Simulation summary

- HfO2(-111) (monoclinic, fluorinated, 18.3 F/nm²), one impact of a neutral 5 eV Cl atom, 0° incidence (along the normal), aimed 0.1 Å from the top Hf atom, passing an F 1.8 Å above the top at 0.54 Å and an Hf at the top at 0.10 Å, slab temperature 0 K, at the time the force on the projectile peaks: r2SCAN molecular dynamics (remark: the total energy wasn't well conserved; one trajectory, not a mean) kinetic energy of the projectile 2.08 eV